Compound & Space group & Case & Theory & Remark & Drude plasma energy ħω_p along the c axis [eV] & c-axis resistivity–mean free path product [10⁻¹⁶ Ω m²] \\
\hline
CuNbRu2W2 & P4mm & - & DFT-r2SCAN & doubtful & 4.427 & 16.16 \\
AgGaSrZn & R3m & on the lattice of SrPdZnGa & DFT-PBEsol & doubtful & 3.088 & 33.57 \\